Simulation summary

crystal  case  method  result
molecule of H2S in an aqueous environment  singlet; ligand, in any protonation state: sulfide  ωB97M-V/SMD//B3LYP-D4 with no outer waters  minimum donor-atom IAO partial charge -0.24 e; IAO charge on the most positive H 0.122 e
molecule of C4H6O6 in an aqueous environment  singlet, protonated at alcohol O ×2 and carboxyl O ×2; ligand, in any protonation state: L-tartrate  ωB97M-V/SMD//B3LYP-D4 with no outer waters  minimum donor-atom IAO partial charge -0.63 e; IAO charge on the most positive H 0.438 e
molecule of C10H8N2 in an aqueous environment  singlet; ligand, in any protonation state: 2,2′-bipyridine  ωB97M-V/SMD//B3LYP-D4 with no outer waters  minimum donor-atom IAO partial charge -0.40 e
aqueous C7H6NO4⁺  singlet, protonated at carboxyl O ×2 and ring N; ligand, in any protonation state: dipicolinate  ωB97M-V/SMD//B3LYP-D4 with no outer waters  minimum donor-atom IAO partial charge -0.55 e; IAO charge on the most positive H 0.451 e
aqueous-phase C3H5NO3²⁻  singlet; ligand, in any protonation state: L-serinate  ωB97M-V/SMD//B3LYP-D4 with no outer waters  minimum donor-atom IAO partial charge -1.05 e; IAO charge on the most positive H 0.283 e
molecule of HF in an aqueous environment  singlet  ωB97M-V/SMD//B3LYP-D4 with no outer waters  minimum donor-atom IAO partial charge -0.51 e; IAO charge on the most positive H 0.511 e
molecule of CH2N4 in an aqueous environment  singlet, protonated at ring N; ligand, in any protonation state: tetrazolate  ωB97M-V/SMD//B3LYP-D4 with no outer waters  minimum donor-atom IAO partial charge -0.33 e; IAO charge on the most positive H 0.394 e
aqueous C8H6O4  singlet, protonated at carboxyl O ×2; ligand, in any protonation state: phthalate  ωB97M-V/SMD//B3LYP-D4 with no outer waters  minimum donor-atom IAO partial charge -0.59 e; IAO charge on the most positive H 0.434 e